{"compound": "ordered Cd0.5Zn0.5Se0.5Te0.5", "space_group": "P3m1", "method": "PBE0", "theoretical bandgap [eV]": 1.19}
{"compound": "ordered Ga0.8Al0.2P", "space_group": "Cm", "method": "GGA-PBE", "theoretical bandgap [eV]": 1.66}
{"compound": "barium lead zirconium oxide BaPbZr2O6", "space_group": "Pmm2", "system": "-3% biaxial strain in the (001) plane", "method": "GW (G0W0 from PBE)", "theoretical bandgap [eV]": 5.03}
{"compound": "Ge2SiN4", "space_group": "Pm", "system": "-1% uniaxial strain along [010]", "method": "HSE06", "theoretical bandgap [eV]": 4.78}
{"compound": "ordered SrHf0.5Zr0.5O3", "space_group": "P4/mmm", "method": "HSE06@PBE", "theoretical bandgap [eV]": 5.37}
{"compound": "Na3Cl2I", "space_group": "P-3m1", "method": "MS2", "theoretical bandgap [eV]": 3.59}
{"compound": "ordered SnTe0.5S0.5", "space_group": "P4/mmm", "system": "on the lattice of Pb2TeS", "method": "GGA-PBE", "theoretical bandgap [eV]": 0.00}
{"compound": "ordered BiTe0.25Se0.75", "space_group": "R-3m", "system": "+2% biaxial strain in the (0001) plane", "method": "LDA", "theoretical bandgap [eV]": 0.00}